DFT results

DD-PBE0 on HSE06 geometries gives the complex formed by In-site Zn and In-site Al in bixbyite In₂O₃ (charge 0, spin 1/2, on the In site with 6 O at a mean 2.18 Å and the In site with 6 O at a mean 2.19 Å, about C1 symmetry, nucleus: In with 6 O at 2.13 to 2.27 Å, 4.89 Å from the atom with the most spin) (remark: a lower, rearranged state exists; the sign means little, as η is near 1) an e²Qq/h of ¹¹⁵In of -96.5 MHz.